{"formula": "tetragonal Hf1 Pd5 Sc4", "sg": "P4/mmm", "xc": "r2SCAN", "calculated VBM–CBM gap [eV]": 0.0}
{"formula": "rhombohedral Co1 Cu1 Sn6", "sg": "R-3", "case": "(10-10)-oriented surface, thickness t = 7.0 Å", "xc": "BEEF-vdW", "calculated VBM–CBM gap [eV]": 0.0}
{"formula": "monoclinic La2 Ni1", "sg": "C2/m", "case": "(110)-oriented surface, thickness t = 7.0 Å", "xc": "HSE06", "calculated VBM–CBM gap [eV]": 0.0}
{"formula": "tetragonal Al2 La1 Pd1 Pt1", "sg": "P4/nmm", "xc": "PBEsol", "calculated VBM–CBM gap [eV]": 0.0}
{"formula": "orthorhombic I5 Na4 Tl1", "sg": "Immm", "case": "(010)-oriented surface, thickness t = 6.6 Å", "xc": "HSE06", "calculated VBM–CBM gap [eV]": 4.5}
{"formula": "monoclinic Ge1 Hf1 N2 O1", "sg": "Cc", "case": "(010)-oriented surface, thickness t = 12.3 Å", "xc": "HSE03", "calculated VBM–CBM gap [eV]": 2.7}
{"formula": "monoclinic ordered InSbTe2.5S0.5", "sg": "Cm", "xc": "r2SCAN+D3(BJ)", "calculated VBM–CBM gap [eV]": 0.0}
{"formula": "tetragonal Ag4 Cu1", "sg": "P4/nmm", "xc": "PBEsol", "calculated VBM–CBM gap [eV]": 0.0}
{"formula": "rhombohedral I6 Li2 Te1", "sg": "R-3", "case": "atomically thin sheet, 1L", "xc": "HSE12s", "calculated VBM–CBM gap [eV]": 2.8}
{"formula": "tetragonal As1 S1 Sc1", "sg": "P4/nmm", "case": "(100)-oriented surface, thickness t = 9.1 Å", "xc": "LDA", "calculated VBM–CBM gap [eV]": 0.0}
{"formula": "Cd2ZnWO6", "sg": "P21/c", "xc": "HSE06", "calculated VBM–CBM gap [eV]": 4.0}
{"formula": "orthorhombic Au2 La1", "sg": "Imma", "case": "(110)-oriented surface, thickness t = 9.8 Å", "xc": "HSE12s", "calculated VBM–CBM gap [eV]": 0.0}